Calculated properties

Formula & Symmetry & Case & Functional & Remark & Result \\
\hline
Mg₂RuH₆ & No. 225 & - & WC & - & electron effective mass m* 0.71 m₀ \\
ordered Cs₀.₂₅K₀.₇₅Cl₂F & No. 139 & - & r2SCAN meta-GGA & - & volume 25.9 Å³/atom \\
Ba₃Sr₂CaO₆ & No. 5 & - & DFT (PBEsol) & doubtful & electron effective mass m* 0.53 m₀ \\
Cu2ZnGeS3Te & P1 & at 4 GPa & DFT (PBEsol) & - & volume 19.2 Å³/atom \\